CaCuAs [P-62m] / DFT (LDA) (remark: doubtful: it includes the strain energy of another functional's geometry) / energy relative to the P63/mmc structure 72.43 meV/atom
wurtzite mercuric selenide [P6$_3$mc] / hybrid DFT (HSE06) (remark: doubtful: it includes the strain energy of another functional's geometry) / energy relative to the P63/mmc structure -116.7 meV/atom
TiNi3 [I4/mmm] / hybrid DFT (HSE06) (remark: doubtful: it includes the strain energy of another functional's geometry) / energy relative to the P63/mmc structure 67.24 meV/atom
TiO2 [I41/amd] / GFN1-xTB (tight binding) / energy relative to the P63/mmc structure -1.56 meV/atom
MoN [F-43m] / RPA@r²SCAN / energy relative to the P63/mmc structure 447.7 meV/atom